{"formula": "rhombohedral AgCuAl", "sg": "#160", "case": "(11-20)-oriented surface, t_film = 7.2 Å", "xc": "PBE", "E_vac − EF [eV]": 4.4}